Calculated properties

Pmn21-HfO₂ (polar orthorhombic) as a freestanding (101) slab 6 cation layers thick, indexed on a 3.4 × 5.1 × 3.8 Å cell, with 1 × (OH⁻ added on the positive face and H⁺ added on the negative face) per 26 Å² cell, faces named by its polarization as cut by r2SCAN+rVV10 (remark: not checked against measurements; the film left that phase as it relaxed, and what it became depends on the search) => excess stress per surface in the direction of the 5.09 Å cell edge (positive values tensile) 1.27 N/m, surface excess stress per side of the slab, at right angles to the 5.09 Å cell axis (negative if compressive) -1.11 N/m, abs. excess shear stress (per face, along the 5.09 Å cell axis) 2.80 N/m